First-principles data

* indium gallium zinc oxide (ZnInGaO4) [R3m], Re on the In site (Re_{In}), ordered structure, charge state +1, 3 unpaired electrons, free-carrier scattering neglected, defect concentration 1 × 10²⁰ cm⁻³: r2SCAN + T-matrix and Boltzmann transport (remark: this method missed its lab check on dopants that give free carriers; the defect's scattering is probably a little low; leaves out scattering by the defect's spin or reorientation; the real, disordered material conducts heat much less well) in-plane (⊥ c) lattice thermal conductivity at room temperature 25.3 W/(m K), κ_L ∥ c at room temperature 16.4 W/(m K)
* α-gallium oxide, Fe on the Ga site (Fe_{Ga}), defects with charge +2 and 3 unpaired electrons, no phonon scattering by free carriers, mean over crystal directions: r2SCAN + T-matrix and Boltzmann transport (remark: this method missed its lab check on dopants that give free carriers; the defect's scattering is probably a little low; leaves out scattering by the defect's spin or reorientation) lattice thermal conductivity at room temperature for a defect concentration of 1 × 10¹⁷ cm⁻³ 16.3 W/(m K), lattice thermal conductivity at room temperature for a defect concentration of 1 × 10¹⁸ cm⁻³ 16.3 W/(m K), κ_lat(300 K) at a defect concentration of 1×10¹⁹ cm⁻³ 16.2 W/(m K), phonon thermal conductivity at room temperature and a defect density of 1 × 10²⁰ cm⁻³ 14.8 W/(m K), phononic thermal conductivity at room temperature with 1 × 10²¹ defects per cubic centimetre 9.81 W/(m K)
* wurtzite GaN [P63mc], Pb on Ga's site, charge -1, no free-carrier scattering, 1e20 defects/cm³, averaged over directions: PBEsol (partly with r2SCAN force constants) + T-matrix and Boltzmann transport (remark: the same calculation in r2SCAN missed its lab check on dopants that give free carriers) κ_L (300 K, defect mass perturbation only) 101 W/(m K)
* 4H-SiC, Mn on C's site, 4H polytype, quasi-cubic (k) C site, charge +1, 2 unpaired electrons, Mn relaxed off the site, like an interstitial beside a vacancy, no free-carrier scattering, averaged over directions: HSE06 (partly with r2SCAN force constants) + T-matrix and Boltzmann transport (remark: the same calculation in r2SCAN missed its lab check on dopants that give free carriers; the defect's scattering is probably a little low; leaves out scattering by the defect's spin or reorientation; from a small supercell, whose images affect the defect strongly) lattice thermal conductivity at room temperature for a defect concentration of 1 × 10¹⁷ cm⁻³ 467 W/(m K), lattice thermal conductivity at room temperature for a defect concentration of 1 × 10¹⁸ cm⁻³ 437 W/(m K), κ_lat(300 K) at a defect concentration of 1×10¹⁹ cm⁻³ 322 W/(m K), phonon thermal conductivity at room temperature and a defect density of 1 × 10²⁰ cm⁻³ 162 W/(m K)
* wurtzite zinc oxide [P63mc], Co on the Zn site (Co_{Zn}), zero charge, 3 unpaired e⁻, directional avg.: r2SCAN + T-matrix and Boltzmann transport (remark: this method missed its lab check; leaves out scattering by the defect's spin or reorientation; the change in the bonds probably reaches beyond the atoms calculated) lattice thermal conductivity at room temperature for a defect concentration of 1 × 10¹⁷ cm⁻³ 48.1 W/(m K), lattice thermal conductivity at room temperature for a defect concentration of 1 × 10¹⁸ cm⁻³ 48.1 W/(m K), κ_lat(300 K) at a defect concentration of 1×10¹⁹ cm⁻³ 48.1 W/(m K), phonon thermal conductivity at room temperature and a defect density of 1 × 10²⁰ cm⁻³ 47.7 W/(m K), phononic thermal conductivity at room temperature with 1 × 10²¹ defects per cubic centimetre 44.4 W/(m K)